Simulation summary

We ran r²SCAN on orthorhombic EuCuIn₄ (Cmcm) and found that its crystal density is 7.96 g cm⁻³, its signed distance to the hull of all other phases (positive above) is -9 meV per atom, its E_coh is 2.98 eV per atom and its D(E_F) is 0.34 per eV per atom.
We ran r²SCAN on tetragonal Na₂CaHfH₈ (I4̄) and found that its crystal density is 3.20 g cm⁻³, its signed distance to the hull of all other phases (positive above) is -1 meV per atom and its E_coh is 2.87 eV per atom.
We ran r²SCAN+U on orthorhombic KAgNiF₅ (Pmmm) and found that its crystal density is 4.17 g cm⁻³ and its signed distance to the hull of all other phases (positive above) is 136 meV per atom.
When orthorhombic LaNd₂Ta₃O₁₂ (Cmc2₁) is calculated with r²SCAN+rVV10, the crystal density is 8.06 g cm⁻³ and the signed distance to the hull of all other phases (positive above) is 31 meV per atom.
When double perovskite La₂CuRuO₆ is calculated with r²SCAN, the crystal density is 7.20 g cm⁻³, the signed distance to the hull of all other phases (positive above) is 18 meV per atom, the E_coh is 5.91 eV per atom and the D(E_F) is 0.11 per eV per atom.
We ran r²SCAN on rhombohedral CaZrAsN (R3̄m) and found that its crystal density is 5.21 g cm⁻³, its signed distance to the hull of all other phases (positive above) is 233 meV per atom, its E_coh is 5.24 eV per atom and its D(E_F) is 0.20 per eV per atom.
When tetragonal TlYSe₄ (P4/nbm) is calculated with r²SCAN, the crystal density is 6.22 g cm⁻³, the signed distance to the hull of all other phases (positive above) is 20 meV per atom and the E_coh is 3.78 eV per atom.
When monoclinic YCuSeS (P2₁/c) is calculated with r²SCAN+D4, the crystal density is 5.63 g cm⁻³ and the signed distance to the hull of all other phases (positive above) is -12 meV per atom.
We ran r²SCAN+U on trigonal MnPa₂O₆ (P3̄m1) and found that its crystal density is 8.84 g cm⁻³ and its signed distance to the hull of all other phases (positive above) is 56 meV per atom.
When trigonal RuTcCl₆ (P3̄1m) is calculated with r²SCAN+rVV10, the crystal density is 3.69 g cm⁻³ and the E_coh is 3.58 eV per atom.
When tetragonal Ta₅Ga₃ (I4/mcm) is calculated with r²SCAN, the crystal density is 13.94 g cm⁻³, the signed distance to the hull of all other phases (positive above) is 12 meV per atom, the E_coh is 6.37 eV per atom and the D(E_F) is 0.54 per eV per atom.
We ran r²SCAN on tetragonal Cs₂TlSrBr₅ (I4/mcm) and found that its crystal density is 4.29 g cm⁻³, its signed distance to the hull of all other phases (positive above) is 147 meV per atom and its E_coh is 3.12 eV per atom.